Computed values

Ba$_{3}$CrTe$_{5}$ in P6$_{3}$/mcm | r²SCAN+rVV10 | crystal density: 6.08 g/cc | formation energy ΔE$_{cp}$ relative to the most competing phases: 37 meV/atom | cohesive energy (E$_{coh}$): 4.05 eV atom⁻¹ | electronic DOS g(E$_{F}$): 0.21 per eV per atom
MnCl2·H2O in Pnma | r²SCAN+rVV10 | crystal density: 2.59 g/cc | formation energy ΔE$_{cp}$ relative to the most competing phases: -6 meV/atom | cohesive energy (E$_{coh}$): 3.66 eV atom⁻¹